We ran HSE06 hybrid DFT on the (110) face of Rb2PdF3Cl (Amm2, no. 38) (t_film = 5.3 Å) and found that its ionization potential (IP) is 6.1 eV.
We ran BEEF-vdW on NaLi2Ba3SbBi2 (Amm2, no. 38) and found that its conduction-band effective mass is 0.19 m_0.
When Ra2CaBi2 (Cc, no. 9) is calculated with HSE06 hybrid DFT, the calculated largest gap near EF is 1.003 eV and the calculated energy separation between the highest filled and lowest empty states is 1.003 eV.
When Sc4PS4 (I4/m, no. 87) is calculated with r2SCAN meta-GGA, the enthalpy of formation is -2.1 eV/atom.
We ran HSE06 hybrid DFT on CaBiO2I (I4mm, no. 107) and found that its cell length a is 3.984 angstrom, its lattice parameter c is 13.60 angstrom, its density ρ is 6.278 g/cm³, its mean NN distance is 2.495 angstrom and its shortest nearest-neighbor distance is 2.227 angstrom.
We ran GW (G0W0@r2SCAN) on thallium bromide (TlBr) (P63/mmc, no. 194) and found that its calculated direct gap Eg,dir is 3.601 eV. Experiment gives TlBr (Pm-3m) a smallest direct gap of 3.02 eV.
We ran rev-vdW-DF2 on CoRe2O8 (P-3m1) and found that its calculated VBM–CBM gap is 0.0 eV.
We ran r2SCAN meta-GGA on a neutral Cu interstitial in CuRhF6 (P-31c) (48-atom cell) and found that its net μ_spin per cell is 11 μB and its largest local spin magnetic moment μ_spin is 1.013 μB.
We ran r2SCAN meta-GGA on a neutral hydrogen interstitial defect in double perovskite Ba2MgUO6 (cell size N_atoms = 40) and found that its net μ_spin per cell is 1 μB and its largest local spin magnetic moment μ_spin is 0.605 μB.
We ran r2SCAN meta-GGA on barium orthothiophosphate (Ba3P2S8) (P-3m1, no. 164) and found that its enthalpy of formation is -1.5 eV/atom.
We ran DFT (PBEsol) on TiFe2In (P4/mmm) and found that its V/N is 14 Å3/atom.
We ran r2SCAN meta-GGA on Rb2NaRhCl6 (P-3m1, no. 164) (remark: doubtful) and found that its conduction-band effective mass is 1.48 m_0.
We ran DFT (PBEsol) on Rb3CoH6 (Fm-3m) and found that its V/N is 15 Å3/atom.
When WAlO4 (Cmmm, no. 65) is calculated with SCAN+rVV10 (remark: doubtful: the cell's symmetry or starting geometry may have kept it from a lower structure), the electronic density of states near the Fermi level (within about 0.4 eV) is 0.159 states/eV per atom.
When a neutral missing silicon atom (4-fold site) in SrCuSi3 (I4mm, no. 107) (25-atom simulation cell, with respect to the elemental phases) is calculated with r2SCAN meta-GGA, the defect formation enthalpy ΔHf is 0.7 eV.
We ran r2SCAN meta-GGA on the (110) face of Pd2P (Cmc21, no. 36) (t_film = 7.9 Å) (remark: doubtful: the cells may differ in a second way, such as a distortion that only some of them made, so their differences needn't come from the stated change) and found that its workfunction is 4.8 eV.
When the (11-20) face of AgRu (R-3m, no. 166) (t_film = 8.1 Å) is calculated with DFT (PBEsol), the γ_surf is 1.8 J m⁻².
We ran DFT (PBEsol) on Si2GeO6 (Ima2, no. 46) (remark: doubtful) and found that its harmonic average of the effective mass of holes over crystal directions is 4.920 m_0.
We ran MACE-MPA-0 (machine-learned potential) on Ba3PdO4 (I4/mmm, no. 139) and found that its enthalpy of formation is -2.1 eV/atom.
We ran HSE06 hybrid DFT on the (101) surface of MgIn2Se4 (I-42m) (10.3 Å film) and found that its calculated direct gap Eg,dir is 2.069 eV.
When Pt4CuSn (C2/m, no. 12) is calculated with MACE-MPA-0 (machine-learned potential), the lowest zone-center optical phonon frequency (negative if imaginary) is 65.41 cm^-1.
We ran HISS on an isolated sheet of AgNCO (P21/m, no. 11) (3 ML) and found that its conduction-band effective mass is 0.95 m_0.
When NbWS3Te (Pm) is calculated with rev-vdW-DF2, the electronic density of states near the Fermi level (within about 0.4 eV) is 0.489 states/eV per atom.
We ran DFT (PBEsol) on In substituting for Si in ThSiSe (I4/mmm) (1 in 10) (remark: doubtful) and found that its ΔE_sub is 0.6 eV.